| Crystal | Space group | Method | Result |
|---|---|---|---|
| Mg4V2O9 | P-3c1 | r2SCAN+U | theoretical band gap 2.4 eV |
| AlCoFe2(001) | Immm | r2SCAN meta-GGA | surface energy 2.3 J/m² |